compound  symmetry  case  method  remark  result
LaRh<sub>2</sub>Zn<sub>4</sub>  #139  -  HSE06 hybrid DFT  without LO-TO splitting  highest zone-center phonon 240 cm⁻¹
CClF3  Cmc21  at 2 GPa  BLYP+D3(BJ)  -  calculated smallest direct gap 6.055 eV
ZrClBr<sub>2</sub>  #40  -  HSE06+D3(BJ)  -  volume 28 Å³ per atom
CsBaF3  R3c  on the lattice of FrBaF3  PBE0+SOC  -  lowest optical phonon at the zone centre (negative if imaginary) 44.13 cm⁻¹